Simulation summary

Zr-Ni-Au-Al compound ZrNiAuAl [P-3m1], (10-10) face, thickness t = 11.0 Å / r2SCAN / specific surface energy 2.16 J/m^2
Mo-Co-Ni compound Mo2CoNi [I4/mmm] / PBEsol / lowest zone-center optical phonon frequency (negative if imaginary) 177.9 cm⁻¹
La-Pd-Zn-Al compound LaPd4ZnAl2 [R-3m], neutral La antisite on the Al site, 32-site supercell, all Δμ = 0 relative to the elemental phases / vdW-DF-C09 (remark: doubtful: it includes the strain energy of another functional's geometry) / defect formation energy 0.89 eV
NbAgIn2 [P4/mmm], Li substituting for Ag, 1 in 8 / HSE06 (remark: doubtful: it includes the strain energy of another functional's geometry) / substitution energy -0.35 eV